DFT results

Within r²SCAN, the (100) surface of Sn3Ge in P-4m2 (ending in SnGe over 2 Sn) is found to have a work function φ of 4.45 eV.
Within r²SCAN, the (102) surface plane of PtNi3 in P4/mmm (outermost layer PtNi3, subsurface PtNi3) is found to have a work function φ of 4.94 eV.
The (01-12) surface plane of InHg in R-3m (outermost layer InHg, subsurface InHg) was studied in r²SCAN, where its work function φ equals 4.03 eV.
The (111) surface plane of NiMn3N antiperovskite (outermost layer N, subsurface Mn3Ni) was studied in r²SCAN, where its work function φ equals 5.26 eV.
The (0001) surface of YbNi3 in R-3m (ending in Yb over 3 Ni) was studied in r²SCAN, where its work function φ equals 2.28 eV.
Within r²SCAN, the (101) surface plane of Cd8Sr3Ge4 in I4/mmm (outermost layer a half layer of Sr, subsurface Cd and Cd) is found to have a work function φ of 3.38 eV.
The (01-12) surface plane of Sr3GeN3 in R-3 (outermost layer Sr, subsurface N) was studied in r²SCAN, where its work function φ equals 2.39 eV.
Within r²SCAN, the (110) surface plane of AlLa in Cmcm (outermost layer Al, subsurface La) is found to have a work function φ of 3.43 eV.
Within r²SCAN, the (001) surface of PrSn2 in Cmmm (ending in half a plane of Pr2Sn over 3 Sn) is found to have a work function φ of 2.95 eV.
The (100) surface of YPdGa in Pnma (ending in Ga over Pd) was studied in r²SCAN, where its work function φ equals 4.39 eV.
Within r²SCAN, the (100) surface plane of SnCu4Sc in F-43m (outermost layer a half layer of Sc, subsurface 2 Cu) is found to have a work function φ of 3.75 eV.
The (001) surface of BaRh2GeP in I4mm (ending in half a plane of Ba over Ge) was studied in r²SCAN, where its work function φ equals 1.51 eV.
The (110) surface of CeRu4P12 in Im-3 (ending in P over 2 P) was studied in r²SCAN, where its work function φ equals 4.62 eV.
Within r²SCAN, the (10-11) surface of Ba7Al(BO3)6 in R-3 (ending in O over O (out of BaO2) and B) is found to have a work function φ of 6.19 eV.
The (10-10) surface plane of GaAu2Mg in P63/mmc (outermost layer a half layer of Ga, subsurface MgAu2) was studied in r²SCAN, where its work function φ equals 4.15 eV.
The (100) surface of YCr2Al20 in Fd-3m (ending in 2 Al over 4 Al (out of YAl4) and 2 Al) was studied in r²SCAN, where its work function φ equals 4.45 eV.